1. potassium thallium chloride K5TlCl6 [C2/m]: HSE06 hybrid DFT calculated Eg (direct) 5.51 eV, bandgap calculated with spin–orbit coupling (SOC) 5.15 eV, calculated smallest direct gap including spin–orbit coupling (SOC) 5.15 eV